Simulation summary

| Formula | Symmetry | Case | Method | Remark | CBM depth below vacuum [eV] |
|---|---|---|---|---|---|
| ZnTiO3 | Cmc21, orthorhombic | (110) face, 11.8 Å thick | DFT-LDA | - | 4.7 |
| WTe2 | P-6m2, hexagonal | sheet, 2L | GAM | - | 3.4 |
| LiAuP2 | C2/m, monoclinic | (010) face, 4.8 Å thick | r²SCAN | - | 3.3 |
| SiSe2 | P-4m2, tetragonal | sheet, 2L | r2SCAN+D3(BJ) | - | 3.7 |
| MgHfO3 | R-3, rhombohedral | (10-11) face, 4.4 Å thick | WC | - | 1.1 |
| BaSiF6 | Fm-3m, cubic | (001) face, 12.8 Å thick | HSE | - | 1.4 |
| GeSi5 | R32 | (0001) surface, 12.7 Å film, hydrogen-capped | r²SCAN | - | 3.7 |
| GaCl3 | - | sheet | r²SCAN | doubtful: two programs disagree under PBEsol | 3.8 |
| GeS2 | Fdd2, orthorhombic | (010) face, 9.4 Å thick | HSE | - | 4.4 |
| Na2TlPS4 | I-42m, tetragonal | (100) face, 14.1 Å thick | HISS+SOC | - | 3.2 |
| SrCuAs | P63/mmc | (11-20) surface, 6.3 Å film | DFT-LDA | - | 3.9 |
| La4CoCl5 | C2/m, monoclinic | (010) face, 8.7 Å thick | r²SCAN | - | 2.1 |